1. tetragonal TiVAl2 (P4/mmm, #123): r2SCAN meta-GGA theoretical density 4.12 g/cm3, formation energy with respect to competing phases 28 meV per atom, energy of cohesion 4.51 eV per atom, DOS at E_F 0.49 per eV per atom
2. rhombohedral Lu5Se4 (R-3m, #166): r2SCAN meta-GGA theoretical density 9.40 g/cm3, formation energy with respect to competing phases 55 meV per atom, energy of cohesion 5.08 eV per atom, DOS at E_F 0.48 per eV per atom
3. cubic LaIn3 (Pm-3m, #221): r2SCAN meta-GGA theoretical density 7.41 g/cm3, formation energy with respect to competing phases 10 meV per atom, energy of cohesion 3.37 eV per atom, DOS at E_F 0.58 per eV per atom
4. tetragonal CaCo2Si2 (I4/mmm, #139): r2SCAN meta-GGA theoretical density 4.81 g/cm3, formation energy with respect to competing phases -48 meV per atom, energy of cohesion 4.72 eV per atom, DOS at E_F 0.32 per eV per atom
5. Na4CrO5 (I4): r2SCAN meta-GGA theoretical density 3.13 g/cm3, formation energy with respect to competing phases 34 meV per atom, energy of cohesion 4.02 eV per atom
6. orthorhombic Ca3ZnAl4O10 (Pca2_1, #29): r2SCAN meta-GGA theoretical density 3.28 g/cm3, formation energy with respect to competing phases 9 meV per atom, energy of cohesion 5.93 eV per atom
7. trigonal BiNiIO6 (P-31c, #163): r2SCAN meta-GGA theoretical density 7.03 g/cm3, formation energy with respect to competing phases -22 meV per atom, energy of cohesion 3.65 eV per atom
8. SrZn2N2 (P-3m1): r2SCAN meta-GGA theoretical density 6.10 g/cm3, formation energy with respect to competing phases -5 meV per atom, energy of cohesion 3.29 eV per atom
9. cubic YbTe (Fm-3m, #225): r2SCAN meta-GGA theoretical density 8.08 g/cm3, formation energy with respect to competing phases -217 meV per atom, energy of cohesion 3.97 eV per atom, DOS at E_F 0.38 per eV per atom
10. monoclinic Sr(SCN)2 (C2/c, #15): DFT (PBEsol) theoretical density 2.60 g/cm3, formation energy with respect to competing phases 189 meV per atom
11. orthorhombic SiS2: r²SCAN+rVV10 theoretical density 2.10 g/cm3, formation energy with respect to competing phases 7 meV per atom, energy of cohesion 4.40 eV per atom; vs experimental value: density = 2020 kg/m³, or 2.02 g/cm³ (298 K), cohesive energy = 4.21 eV per atom (heats of formation)
12. monoclinic ZnBe2Te3 (Cc, #9): r2SCAN meta-GGA theoretical density 5.27 g/cm3, formation energy with respect to competing phases 10 meV per atom, energy of cohesion 3.14 eV per atom
13. cubic Ca6SiO8 (Fm-3m, #225): r2SCAN meta-GGA theoretical density 3.25 g/cm3, formation energy with respect to competing phases 158 meV per atom, energy of cohesion 5.77 eV per atom
14. La2Be2O5 (C2/c): r2SCAN meta-GGA theoretical density 6.07 g/cm3, formation energy with respect to competing phases 10 meV per atom, energy of cohesion 6.66 eV per atom; vs experimental value: density = 6.061 g/cm³ (monoclinic, single crystal)
15. Tc2Fe3Si (I41/amd): r2SCAN meta-GGA theoretical density 8.63 g/cm3, formation energy with respect to competing phases 128 meV per atom, energy of cohesion 5.28 eV per atom, DOS at E_F 0.64 per eV per atom
16. Bi2TeS2 (R3m): r²SCAN+rVV10 theoretical density 7.02 g/cm3, formation energy with respect to competing phases 21 meV per atom, energy of cohesion 3.10 eV per atom
17. triclinic Sr2Ni(SeO3)3 (P-1, #2): r²SCAN+U theoretical density 4.54 g/cm3, formation energy with respect to competing phases -8 meV per atom
18. monoclinic Ag2CdSnSeS3 (Pc, #7): r²SCAN+rVV10 theoretical density 5.16 g/cm3, formation energy with respect to competing phases 14 meV per atom, energy of cohesion 3.31 eV per atom
19. MnAl3 (I4/mmm): revTPSS theoretical density 4.08 g/cm3, DOS at E_F 0.24 per eV per atom; vs experimental value: MnAl3 (phase not stated): density = 3.896 g/cm³ (X-ray)
20. rhombohedral Ti3TaCo8 (R3m, #160): r2SCAN meta-GGA theoretical density 8.80 g/cm3, formation energy with respect to competing phases 57 meV per atom, energy of cohesion 5.17 eV per atom, DOS at E_F 0.88 per eV per atom
21. orthorhombic BaCa2UN4 (Fmm2, #42): r2SCAN meta-GGA theoretical density 6.30 g/cm3, formation energy with respect to competing phases 89 meV per atom, energy of cohesion 5.14 eV per atom
22. tetragonal CoZnGa (P4/nmm, #129): r2SCAN meta-GGA theoretical density 8.47 g/cm3, formation energy with respect to competing phases 116 meV per atom, energy of cohesion 3.04 eV per atom, DOS at E_F 0.39 per eV per atom
23. orthorhombic InPbBi (Pnma, #62): r²SCAN+rVV10 theoretical density 9.66 g/cm3, formation energy with respect to competing phases 59 meV per atom, energy of cohesion 2.73 eV per atom, DOS at E_F 0.49 per eV per atom
24. wolframite-type ZnWO4: r2SCAN meta-GGA theoretical density 7.91 g/cm3, formation energy with respect to competing phases -54 meV per atom, energy of cohesion 5.61 eV per atom; vs experimental value: density = 7.87 g/cm³
25. InGeTe3 (R-3): rev-vdW-DF2 theoretical density 5.94 g/cm3, formation energy with respect to competing phases 11 meV per atom
26. hexagonal Sc4TaN5 (P6_3/mmc, #194): r2SCAN meta-GGA theoretical density 6.47 g/cm3, formation energy with respect to competing phases 9 meV per atom, energy of cohesion 6.86 eV per atom, DOS at E_F 0.06 per eV per atom
27. Na2SrO2 (P-3m1): r2SCAN meta-GGA theoretical density 3.66 g/cm3, formation energy with respect to competing phases 16 meV per atom, energy of cohesion 3.91 eV per atom
28. hexagonal Zr6FeBi2 (P-62m, #189): r2SCAN meta-GGA theoretical density 8.44 g/cm3, formation energy with respect to competing phases -18 meV per atom, energy of cohesion 5.16 eV per atom, DOS at E_F 0.63 per eV per atom
29. orthorhombic Ba3Fe2TiO8 (Ama2, #40): r²SCAN+U theoretical density 5.78 g/cm3, formation energy with respect to competing phases 29 meV per atom
30. tetragonal Sc3MgIr2 (P4/mmm, #123): r2SCAN meta-GGA theoretical density 7.76 g/cm3, formation energy with respect to competing phases 31 meV per atom, energy of cohesion 5.46 eV per atom, DOS at E_F 0.37 per eV per atom
31. CdSbS2Cl (Pnma): r²SCAN+rVV10 theoretical density 4.76 g/cm3, formation energy with respect to competing phases -22 meV per atom, energy of cohesion 3.09 eV per atom
32. tetragonal InSn2Br5 (I4/mcm, #140): r²SCAN+rVV10 theoretical density 5.12 g/cm3, formation energy with respect to competing phases 0 meV per atom, energy of cohesion 2.94 eV per atom